Computed values

the aqueous conversion of [In(C3H4N2)(H2O)5]³⁺ (octahedral, singlet, ligand bound by 1 ring N, protonated at ring N) to [In(C3H4N2)(H2O)6]³⁺ (capped trigonal prismatic, singlet, ligand bound by 1 ring N, protonated at ring N), balanced by liquid water; ligand, in any protonation state: imidazole
functional: ωB97M-V/SMD//B3LYP-D4 with 12 explicit outer waters and a learned potential's vibrations
remark: not checked against measurements; unsure by about 10 kJ/mol
standard Gibbs energy change at 25 °C: 25.0 kJ mol⁻¹

aqueous conversion of [TeO(C2O4)(OH)3]⁻ (distorted octahedral, singlet, ligand bound by 2 carboxyl O) to [Te(C2O4)(OH)5]⁻ (octahedral, singlet, ligand bound by 1 carboxyl O), balanced by liquid water; ligand, in any protonation state: oxalate
functional: r²SCAN-D4/SMD//B3LYP-D4 with no outer waters
remark: not checked against measurements
standard Gibbs energy change at 25 °C: 12.3 kJ mol⁻¹

aqueous conversion of [Fe(NH3)3(H2O)3]³⁺ (octahedral, sextet) to [Fe(NH3)3(H2O)4]³⁺ (capped octahedral, sextet), stoichiometry completed with H₂O(l)
functional: r²SCAN-D4/SMD//B3LYP-D4 with no outer waters
remark: not checked against measurements
standard Gibbs energy change at 25 °C: 34.6 kJ mol⁻¹

the aqueous conversion of [In(C2H4N4)(H2O)5]³⁺ (octahedral, singlet, ligand bound by 1 ring N, protonated at ring N) to [In(C2H4N4)(H2O)6]³⁺ (pentagonal bipyramidal, singlet, ligand bound by 1 ring N, protonated at ring N), balanced by liquid water; ligand, in any protonation state: 3-amino-1,2,4-triazole
functional: r²SCAN-D4/SMD//B3LYP-D4 with no outer waters
remark: not checked against measurements
standard Gibbs energy change at 25 °C: 16.3 kJ mol⁻¹

the aqueous conversion of [Sb(C2H3O2)(OH)2(H2O)] (seesaw, singlet, ligand bound by 1 carboxyl O) to [Sb(C2H4O2)(OH)3] (seesaw, singlet, ligand bound by 1 carboxyl O, protonated at carboxyl O), balanced by liquid water; ligand, in any protonation state: acetate
functional: r²SCAN-D4/SMD//B3LYP-D4 with no outer waters
remark: not checked against measurements
standard Gibbs energy change at 25 °C: 2.6 kJ mol⁻¹

the aqueous conversion of [Ce(C2HO4)(H2O)7]²⁺ (capped square antiprismatic, doublet, ligand bound by 2 carboxyl O, protonated at carboxyl O) to [Ce(C2HO4)(H2O)6]²⁺ (dodecahedral, doublet, ligand bound by 2 carboxyl O, protonated at carboxyl O), balanced by liquid water; ligand, in any protonation state: oxalate
functional: ωB97M-V/SMD//B3LYP-D4 with 12 explicit outer waters and a learned potential's vibrations
remark: not checked against measurements; unsure by about 10 kJ/mol
standard Gibbs energy change at 25 °C: 11.0 kJ mol⁻¹

aqueous conversion of [Ta(H2NSO3)(OH)4(H2O)] (distorted octahedral, singlet, ligand bound by 1 sulfuryl O) to [Ta(H2NSO3)(OH)4] (octahedral, singlet, ligand bound by 1 amide N and 1 sulfuryl O), balanced by liquid water; ligand, in any protonation state: sulfamate
functional: ωB97M-V/SMD//B3LYP-D4 with no outer waters
remark: not checked against measurements
standard Gibbs energy change at 25 °C: 17.2 kJ mol⁻¹

aqueous conversion of [MoO3(C2H3O2)]⁻ (tetrahedral, singlet, ligand bound by 1 carboxyl O) to [MoO2(C2H3O2)(OH)2(H2O)]⁻ (octahedral, singlet, ligand bound by 1 carboxyl O), balanced by liquid water; ligand, in any protonation state: acetate
functional: PBE0-D3(BJ)/SMD//B3LYP-D4 with no outer waters
remark: not checked against measurements
standard Gibbs energy change at 25 °C: 24.5 kJ mol⁻¹

aqueous conversion of [CoCl2(OH)(H2O)2]⁻ (trigonal bipyramidal, quartet) to [CoCl2(OH)(H2O)]⁻ (tetrahedral, quartet), stoichiometry completed with H₂O(l)
functional: r²SCAN-D4/SMD//B3LYP-D4 with no outer waters
remark: not checked against measurements
standard Gibbs energy change at 25 °C: -10.4 kJ mol⁻¹

aqueous conversion of [Mn(NO3)(OH)(H2O)4] (octahedral, sextet, ligand bound by 1 O) to [Mn(NO3)(OH)(H2O)2] (trigonal bipyramidal, sextet, ligand bound by 2 O), balanced by liquid water; ligand, in any protonation state: nitrate
functional: r²SCAN-D4/SMD//B3LYP-D4 with no outer waters
remark: not checked against measurements
standard Gibbs energy change at 25 °C: 3.0 kJ mol⁻¹

the aqueous conversion of [SrF(OH)(H2O)6] (distorted dodecahedral, singlet) to [SrF(OH)(H2O)4] (trigonal prismatic, singlet), balanced by liquid water
functional: r²SCAN-D4/SMD//B3LYP-D4 with no outer waters
remark: not checked against measurements
standard Gibbs energy change at 25 °C: 13.8 kJ mol⁻¹

aqueous conversion of [Fe(C6H5O2)(H2O)4]²⁺ (octahedral, sextet, ligand bound by 1 phenolic O and 1 phenolic OH, protonated at coordinated phenolic O) to [Fe(C6H5O2)(H2O)5]²⁺ (octahedral, sextet, ligand bound by 1 phenolic O, protonated at phenolic O), balanced by liquid water; ligand, in any protonation state: catecholate
functional: ωB97M-V/SMD//B3LYP-D4 with no outer waters
remark: not checked against measurements; a ligand is largely a radical, so the oxidation state is only formal
standard Gibbs energy change at 25 °C: 11.5 kJ mol⁻¹

aqueous conversion of [Ta(C4H2O4)(OH)3(H2O)] (octahedral, singlet, ligand bound by 2 carboxyl O) to [Ta(C4H3O4)(OH)4(H2O)] (octahedral, singlet, ligand bound by 1 carboxyl O, protonated at carboxyl O), balanced by liquid water; ligand, in any protonation state: maleate
functional: ωB97M-V/SMD//B3LYP-D4 with no outer waters
remark: not checked against measurements
standard Gibbs energy change at 25 °C: 3.7 kJ mol⁻¹

aqueous conversion of [Ru(NO3)2(H2O)4]⁺ (octahedral, doublet, ligand bound by 2 O) to [Ru(NO3)2(H2O)3]⁺ (octahedral, doublet, ligand bound by 3 O), balanced by liquid water; ligand, in any protonation state: nitrate
functional: LC-ωPBE-D3(BJ)/SMD//B3LYP-D4 with no outer waters
remark: not checked against measurements
standard Gibbs energy change at 25 °C: 22.8 kJ mol⁻¹

aqueous conversion of [Bi(H2PO4)(OH)(H2O)4]⁺ (pentagonal pyramidal, singlet, ligand bound by 1 phosphoryl O, protonated at phosphoryl O ×2) to [Bi(HPO4)(H2O)4]⁺ (octahedral, singlet, ligand bound by 2 phosphoryl O, protonated at phosphoryl O), balanced by liquid water; ligand, in any protonation state: phosphate
functional: PBE0-D3(BJ)/SMD//B3LYP-D4 with no outer waters
remark: not checked against measurements
standard Gibbs energy change at 25 °C: 11.8 kJ mol⁻¹

aqueous conversion of [Ta(C4H3O6)(OH)3]⁻ (distorted octahedral, singlet, ligand bound by 1 alcohol O and 2 carboxyl O, protonated at alcohol O) to [Ta(C4H3O6)(OH)3(H2O)]⁻ (octahedral, singlet, ligand bound by 1 alcohol O and 1 carboxyl O, protonated at alcohol O), balanced by liquid water; ligand, in any protonation state: L-tartrate
functional: ωB97M-V/SMD//B3LYP-D4 with no outer waters
remark: not checked against measurements
standard Gibbs energy change at 25 °C: 21.2 kJ mol⁻¹

the aqueous conversion of [ZrCl(OH)2(H2O)3]⁺ (octahedral, singlet) to [ZrCl(OH)2(H2O)5]⁺ (dodecahedral, singlet), balanced by liquid water
functional: ωB97M-V/SMD//B3LYP-D4 with 12 explicit outer waters and a learned potential's vibrations
remark: not checked against measurements; unsure by about 10 kJ/mol
standard Gibbs energy change at 25 °C: 12.0 kJ mol⁻¹

aqueous conversion of [Cu(C2H6O7P2)(H2O)]⁻ (distorted T-shaped, singlet, ligand bound by 2 phosphoryl O, protonated at alcohol O and phosphoryl O ×2) to [Cu(C2H6O7P2)(H2O)2]⁻ (T-shaped, singlet, ligand bound by 1 phosphoryl O, protonated at alcohol O and phosphoryl O ×2), balanced by liquid water; ligand, in any protonation state: 1-hydroxyethane-1,1-diphosphonate
functional: ωB97M-V/SMD//B3LYP-D4 with no outer waters
remark: not checked against measurements
standard Gibbs energy change at 25 °C: 13.6 kJ mol⁻¹

aqueous conversion of [Pb(SO4)(H2O)3] (distorted seesaw, singlet, ligand bound by 1 sulfuryl O) to [Pb(SO4)(H2O)2] (trigonal pyramidal, singlet, ligand bound by 1 sulfuryl O), balanced by liquid water; ligand, in any protonation state: sulfate
functional: r²SCAN-D4/SMD//B3LYP-D4 with no outer waters
remark: not checked against measurements
standard Gibbs energy change at 25 °C: 0.4 kJ mol⁻¹

the aqueous conversion of [Sn(NH3)(OH)(H2O)3]⁺ (roughly square pyramidal, singlet) to [Sn(NH3)(OH)(H2O)]⁺ (trigonal pyramidal, singlet), balanced by liquid water
functional: r²SCAN-D4/SMD//B3LYP-D4 with no outer waters
remark: not checked against measurements
standard Gibbs energy change at 25 °C: -8.1 kJ mol⁻¹

the aqueous conversion of [VO(C3H2O4)(OH)(H2O)2] (distorted octahedral, singlet, ligand bound by 2 carboxyl O) to [VO2(C3H3O4)(H2O)] (trigonal bipyramidal, singlet, ligand bound by 2 carboxyl O, protonated at carboxyl O), balanced by liquid water; ligand, in any protonation state: malonate
functional: PBE0-D3(BJ)/SMD//B3LYP-D4 with no outer waters
remark: not checked against measurements
standard Gibbs energy change at 25 °C: -2.3 kJ mol⁻¹

aqueous conversion of [Cu(C2H3N3)(H2O)5]²⁺ (octahedral, doublet, ligand bound by 1 ring N, protonated at ring N) to [Cu(C2H3N3)(H2O)3]²⁺ (square planar, doublet, ligand bound by 1 ring N, protonated at ring N), balanced by liquid water; ligand, in any protonation state: 1,2,4-triazole
functional: PBE0-D3(BJ)/SMD//B3LYP-D4 with no outer waters
remark: not checked against measurements
standard Gibbs energy change at 25 °C: 18.6 kJ mol⁻¹

the aqueous conversion of [Zr(C2O4)(OH)2(H2O)3] (pentagonal bipyramidal, singlet, ligand bound by 2 carboxyl O) to [Zr(C2O4)(OH)2(H2O)4] (dodecahedral, singlet, ligand bound by 2 carboxyl O), balanced by liquid water; ligand, in any protonation state: oxalate
functional: PBE0-D3(BJ)/SMD//B3LYP-D4 with no outer waters
remark: not checked against measurements
standard Gibbs energy change at 25 °C: 27.5 kJ mol⁻¹

aqueous conversion of [Y(OH)2(H2O)5]⁺ (capped octahedral, singlet) to [Y(OH)2(H2O)4]⁺ (octahedral, singlet), stoichiometry completed with H₂O(l)
functional: ωB97M-V/SMD//B3LYP-D4 with no outer waters
remark: not checked against measurements
standard Gibbs energy change at 25 °C: 2.5 kJ mol⁻¹